Computed values

Crystal & Method & Remark & Formation energy [eV] \\
\hline
threefold vacancy beside Nb and Si in HfO2 at Δμ(O) = −3 eV & VASP (PBEsol, Makov-Payne) & Fermi level 2 eV below the conduction edge & 2.90 \\